According to transition-state theory on r2SCAN+rVV10, the reaction [C9H16N2]* + Ru(tmm)(CO)3 → [C9H16N2]Ru(tmm)(CO)2* + CO (Ru(tmm)(CO)3 = tricarbonyl(trimethylenemethane)ruthenium) at a full inhibitor layer of 1,3-diisopropylimidazol-2-ylidene (bound by IiPr → IiPr*; 1.3 per nm²) on bare Cu(111) (1.48 nm² cell, gas at 10 Pa) (remark: not checked against measurements; from a constrained structure, not a true saddle; the final products' energy is unknown; with estimated vibrations) has a log10 of the net rate per site in s⁻¹ at 150 °C, for this reaction in the absence of competing ones of -42.7, a log10 of the net rate per site in s⁻¹ at 250 °C, for this reaction in the absence of competing ones of -34.7 and a log10 of the net rate per site in s⁻¹ at 350 °C, for this reaction in the absence of competing ones of -29.3.
According to transition-state theory on r2SCAN+rVV10, the reaction O-H* + Hf(MeCp)2Me2 → O-Hf(MeCp)2Me* + CH4 (Hf(MeCp)2Me2 = dimethylbis(methylcyclopentadienyl)hafnium) at a full inhibitor layer of acetylacetone (enol) (bound by Hacac + OH* → C5H7O2* + H2O; 3.3 per nm²), less one molecule per cell, on non-crystalline HfO2 with 6.7 surface OH groups per square nanometer (1.19 nm² surface unit cell, gas-phase pressure of 10 Pa) (remark: not checked against measurements; a surface atom is drawn up, over an unknown barrier; an unconfirmed saddle; one patch of a glass that a learned potential made; with estimated vibrations) has a log10 of the net rate per site in s⁻¹ at 150 °C, for this reaction in the absence of competing ones of -17.3, a log10 of the net rate per site in s⁻¹ at 250 °C, for this reaction in the absence of competing ones of -14.6 and a log10 of the net rate per site in s⁻¹ at 350 °C, for this reaction in the absence of competing ones of -12.8.
According to transition-state theory on optB88-vdW//r2SCAN+rVV10, the reaction MoF6 → MoF4* + F* + F* at a full inhibitor layer of 3-hexyne (bound by hexyne → C6H9* + ½ H2; 3.3 per nm²) on clean (110) surface of molybdenum (1.54 nm² surface unit cell, gas-phase pressure of 10 Pa) (remark: not checked against measurements; from a constrained structure, not a true saddle; other bonds change too; the adsorbed precursor is ionized, so this holds only at about one per cell; the inhibitors move aside, over an unknown barrier; the product can fall back, so it assumes a further step that takes 1 s; the top is only an upper limit; the top may be a constrained point on the way into the layer; with estimated vibrations) has a log10 of the net rate per site in s⁻¹ at 250 °C, for this reaction in the absence of competing ones of -4.8, a log10 of the net rate per site in s⁻¹ at 400 °C, for this reaction in the absence of competing ones of -5.5 and a log10 of the net rate per site in s⁻¹ at 550 °C, for this reaction in the absence of competing ones of -6.7.
At the transition-state theory on r2SCAN+rVV10 level, the reaction Si-H* + Hf(MeCp)2Me(OMe) → Si-OMe* + HfH(MeCp)2Me (Hf(MeCp)2Me(OMe) = methoxo(methyl)bis(methylcyclopentadienyl)hafnium) on (101)-oriented α-cristobalite SiO2 with surface Si–H species at an areal density of 4.9 nm⁻² (1.63 nm² surface unit cell, gas-phase pressure of 10 Pa) (remark: this method missed its lab check on sticking probabilities; a lower path may exist) shows a log10 of the net rate per site in s⁻¹ at 150 °C, for this reaction in the absence of competing ones of -11.3, a log10 of the net rate per site in s⁻¹ at 250 °C, for this reaction in the absence of competing ones of -10.0, a log10 of the net rate per site in s⁻¹ at 350 °C, for this reaction in the absence of competing ones of -9.1 and a log10 of the net rate per site in s⁻¹ at 450 °C, for this reaction in the absence of competing ones of -8.4.
According to transition-state theory on rev-vdW-DF2//r2SCAN+rVV10, the reaction [C2H5O]* + Mo(cht)(CO)3 → [C2H5O]Mo(cht)(CO)2* + CO (Mo(cht)(CO)3 = tricarbonyl(cycloheptatriene)molybdenum) at a full inhibitor layer of ethanol (bound by EtOH → C2H5O* + ½ H2; 6.7 per nm²) on bare TiN(100) slab (1.78 nm² surface unit cell, gas-phase pressure of 10 Pa) (remark: not checked against measurements; from a constrained structure, not a true saddle; its electronic state is in doubt; the final products' energy is unknown; with estimated vibrations) has a log10 of the net rate per site in s⁻¹ at 150 °C, for this reaction in the absence of competing ones of -58.3, a log10 of the net rate per site in s⁻¹ at 250 °C, for this reaction in the absence of competing ones of -47.8 and a log10 of the net rate per site in s⁻¹ at 350 °C, for this reaction in the absence of competing ones of -40.6.
According to transition-state theory on ωB97M-V//r2SCAN+rVV10, the reaction Si-H* + Hf(OiPr)4 → Si-Hf(OiPr)3* + iPrOH (Hf(OiPr)4 = tetraisopropoxohafnium) on silicon (100) surface, 2×1 dimer reconstruction, with one hydrogen atom on each dimer atom (2.36 nm² surface unit cell, gas-phase pressure of 10 Pa) (remark: r2SCAN+rVV10 missed its lab check on sticking probabilities; with estimated vibrations) has a log10 of the net rate per site in s⁻¹ at 150 °C, for this reaction in the absence of competing ones of -8.3, a log10 of the net rate per site in s⁻¹ at 250 °C, for this reaction in the absence of competing ones of -7.2, a log10 of the net rate per site in s⁻¹ at 350 °C, for this reaction in the absence of competing ones of -6.5 and a log10 of the net rate per site in s⁻¹ at 450 °C, for this reaction in the absence of competing ones of -6.0.
According to transition-state theory on r2SCAN+rVV10, the reaction CH3S* → CH3* + S* at a full inhibitor layer of methanethiol (bound by MeSH → CH3S* + ½ H2; 6.3 per nm²) on clean (0001) surface of ruthenium (surface cell area 1.57 nm²) (remark: this method missed its lab check on layers' densities and losses; the product can fall back, so it assumes a further step that takes 1 s; the products may lie far above their lowest places; with estimated vibrations) has a log10 of the net rate per site in s⁻¹ at 150 °C, for this reaction in the absence of competing ones of 1.3, a log10 of the net rate per site in s⁻¹ at 350 °C, for this reaction in the absence of competing ones of 0.6 and a log10 of the net rate per site in s⁻¹ at 450 °C, for this reaction in the absence of competing ones of 0.4.
According to transition-state theory on optB88-vdW//r2SCAN+rVV10, the reaction [C6H6N]* + HfCp2Me2 → Me* + [C6H6N]Hf(C5H5)2Me* (HfCp2Me2 = bis(cyclopentadienyl)dimethylhafnium) at a full inhibitor layer of aniline (bound by aniline → C6H6N* + ½ H2; 2.7 per nm²) on bare W(110) (1.48 nm² cell, gas at 10 Pa) (remark: not checked against measurements; from a constrained structure, not a true saddle; its electronic state is in doubt; the product can fall back, so it assumes a further step that takes 1 s; with estimated vibrations) has a log10 of the net rate per site in s⁻¹ at 150 °C, for this reaction in the absence of competing ones of -2.3, a log10 of the net rate per site in s⁻¹ at 250 °C, for this reaction in the absence of competing ones of -5.1 and a log10 of the net rate per site in s⁻¹ at 350 °C, for this reaction in the absence of competing ones of -7.0.
At the transition-state theory on HSE06-D3(BJ)//r2SCAN+rVV10 level, the reaction N-H* + Ru(EtCp)2 → N-Ru(EtCp)* + EtCpH (Ru(EtCp)2 = bis(ethylcyclopentadienyl)ruthenium) at a full inhibitor layer of (3-aminopropyl)triethoxysilane (bound by APTES → SiC9H22NO3* + H*; 1.7 per nm²) on amorphous Si3N4 with 4.3 NH2 and 4.3 NH per nm² (1.16 nm² cell, gas at 10 Pa) (remark: not checked against measurements; an unconfirmed saddle; its edge-sharing tetrahedra may be unusually reactive; one patch of a glass that a learned potential made; the reference layer relaxed to a lower form; the separated products may be too high; the slab has a lower form; with estimated vibrations) shows a log10 of the net rate per site in s⁻¹ at 150 °C, for this reaction in the absence of competing ones of -25.6, a log10 of the net rate per site in s⁻¹ at 250 °C, for this reaction in the absence of competing ones of -21.0 and a log10 of the net rate per site in s⁻¹ at 350 °C, for this reaction in the absence of competing ones of -17.8.
At the transition-state theory on HSE06-D3(BJ)//r2SCAN+rVV10 level, the reaction MoCl5 → MoCl4* + Cl* on amorphous Al2O3 slab terminated by 7.2 F per nm² (1.11 nm² surface unit cell, gas-phase pressure of 10 Pa) (remark: r2SCAN+rVV10 missed its lab check on sticking probabilities; includes a rearrangement of the surface; one patch of a glass that a learned potential made; the adsorbed molecule has a nearly broken bond; the product can fall back, so it assumes a further step that takes 1 s; the saddle may be that of another motion; the slab has a lower form; with estimated vibrations) shows a log10 of the net rate per site in s⁻¹ at 150 °C, for this reaction in the absence of competing ones of -6.5, a log10 of the net rate per site in s⁻¹ at 250 °C, for this reaction in the absence of competing ones of -5.4, a log10 of the net rate per site in s⁻¹ at 350 °C, for this reaction in the absence of competing ones of -5.0 and a log10 of the net rate per site in s⁻¹ at 450 °C, for this reaction in the absence of competing ones of -6.1.
According to transition-state theory on rev-vdW-DF2//r2SCAN+rVV10, the reaction Ru(EtCp)2 → C14H17Ru* + H* (by C-H scission; Ru(EtCp)2 = bis(ethylcyclopentadienyl)ruthenium) at a full inhibitor layer of ethanol (bound by EtOH + OH* → C2H5O* + H2O; 3.4 per nm²), less one molecule per cell, on amorphous MoO3 with an OH density of 4.1 nm⁻², as a model of native Mo oxide (1.46 nm² surface unit cell, gas-phase pressure of 10 Pa) (remark: not checked against measurements; from a constrained structure, not a true saddle; its electronic state is in doubt; one patch of a glass that a learned potential made; the adsorbed precursor is ionized, so this holds only at about one per cell; the product can fall back, so it assumes a further step that takes 1 s; with estimated vibrations) has a log10 of the net rate per site in s⁻¹ at 150 °C, for this reaction in the absence of competing ones of -7.3, a log10 of the net rate per site in s⁻¹ at 250 °C, for this reaction in the absence of competing ones of -6.8 and a log10 of the net rate per site in s⁻¹ at 350 °C, for this reaction in the absence of competing ones of -7.9.
At the transition-state theory on r2SCAN+rVV10 level, the reaction O-H* + HfCl4 → O-HfCl3* + HCl at a full inhibitor layer of aniline (bound by aniline + OH* → C6H6N* + H2O; 4.9 per nm²), less one molecule per cell, on hydroxylated w-ZnO(0001) with 5.6 bridging OH nm⁻² (1.44 nm² surface unit cell, gas-phase pressure of 10 Pa) (remark: not checked against measurements; from a constrained structure, not a true saddle; other bonds change too; the polar slab has an unscreened field; the reference layer relaxed to a lower form; the true top may be higher; with estimated vibrations) shows a log10 of the net rate per site in s⁻¹ at 150 °C, for this reaction in the absence of competing ones of -10.2, a log10 of the net rate per site in s⁻¹ at 250 °C, for this reaction in the absence of competing ones of -8.4 and a log10 of the net rate per site in s⁻¹ at 350 °C, for this reaction in the absence of competing ones of -7.2.
At the transition-state theory on optB88-vdW//r2SCAN+rVV10 level, the reaction [C4H10O3P]H* + Ru(EtCp)2 → [C4H10O3P]Ru(EtCp)* + EtCpH (Ru(EtCp)2 = bis(ethylcyclopentadienyl)ruthenium) at a full inhibitor layer of butylphosphonic acid (bound by BuPO3H2 + OH* → PC4H10O3* + H2O; 4.5 per nm²) on hydroxylated m-ZrO2(-111), bridging OH coverage 4.5 nm⁻² (1.33 nm² surface unit cell, gas-phase pressure of 10 Pa) (remark: not checked against measurements; the reference layer relaxed to a lower form; with estimated vibrations) shows a log10 of the net rate per site in s⁻¹ at 150 °C, for this reaction in the absence of competing ones of -25.6.
According to transition-state theory on r2SCAN+rVV10, the reaction C2H3O2* → CH3* + CO2 at a full inhibitor layer of acetic acid (bound by AcOH → C2H3O2* + ½ H2; 7.2 per nm²) on clean (111) surface of platinum (surface cell area 1.67 nm²) (remark: this method missed its lab check on layers' densities and losses; a higher saddle may lie on the way; faster ways of decomposing weren't searched) has a log10 of the net rate per site in s⁻¹ at 150 °C, for this reaction in the absence of competing ones of -15.8, a log10 of the net rate per site in s⁻¹ at 250 °C, for this reaction in the absence of competing ones of -10.2, a log10 of the net rate per site in s⁻¹ at 350 °C, for this reaction in the absence of competing ones of -6.4 and a log10 of the net rate per site in s⁻¹ at 450 °C, for this reaction in the absence of competing ones of -3.7.
At the transition-state theory on r2SCAN+rVV10 level, the reaction [C4H9S]* + HfCl4 → Cl* + [C4H9S]HfCl3 at a full inhibitor layer of butanethiol (bound by BuSH + OH* → C4H9S* + H2O; 5.8 per nm²) on (0001) facet of hexagonal La2O3 bearing 10.0 hydroxyl (OH) groups per square nanometer (1.20 nm² surface unit cell, gas-phase pressure of 10 Pa) (remark: not checked against measurements; a higher saddle may lie on the way; from a constrained structure, not a true saddle; other bonds change too; the slab has a lower form; the surface has many forms, and lower ones may exist; with estimated vibrations) shows a log10 of the net rate per site in s⁻¹ at 150 °C, for this reaction in the absence of competing ones of -24.0, a log10 of the net rate per site in s⁻¹ at 250 °C, for this reaction in the absence of competing ones of -19.9 and a log10 of the net rate per site in s⁻¹ at 350 °C, for this reaction in the absence of competing ones of -17.0.